Simulation summary

H-capped silicon (100)-(2×1) surface, one H on each atom of the dimers, reaction AsH3 → AsH2* + H* (opening one of the surface's Si-Si bonds), 1.18 nm² cell
functional: r2SCAN+rVV10
remark: this method missed its lab check on barriers
activation energy from the adsorbed state: 1.78 eV
ΔETS (vs. separated reactants): 1.58 eV

OH-covered amorphous SiO₂ (4.1 nm⁻²), etch step (*O)SiF3 + HF(g) → *OH + SiF4(g) (HF breaking the last Si-O back bond, with a neighbouring group of the surface as the proton's relay; once the site has reacted with 1 HF), at a site where one Si atom starts bonded to F at 1.56, F at 1.57, F at 1.57, O at 1.59 Å, 1.45 nm² cell
functional: rev-vdW-DF2//r2SCAN+rVV10
remark: r2SCAN+rVV10 missed its lab check on barriers; a higher saddle may lie on the way; a lower path may exist; one patch of a glass that a learned potential made; one site of one small amorphous model; the saddle covers only a later part of the step; the surface is metastable, as it has a lower form
activation barrier relative to the adsorbed state: 2.37 eV
apparent activation barrier relative to the separated reactants: 1.67 eV

β-Si3N4(0001) with 6.0 NH2 and 6.0 NH per nm², etch step (*N)SnF3 + HCl(g) → *NH + SnClF3(g) (HCl breaking the last Sn-N back bond; once the site has reacted with 2 HF; Sn in place of the reacting Si atom; the site also has a dative bond to *NH; the site also has a dative bond to *NH2), 1.50 nm² cell
functional: RPBE//r2SCAN+rVV10
remark: r2SCAN+rVV10 missed its lab check on barriers; a higher saddle may lie on the way; the saddle covers only a later part of the step
activation barrier relative to the adsorbed reactants: 0.98 eV
transition state energy ETS referenced to the free reactants: 0.76 eV
effective barrier (largest energy rise from an earlier to a later state along the pathway, including desorption): 0.98 eV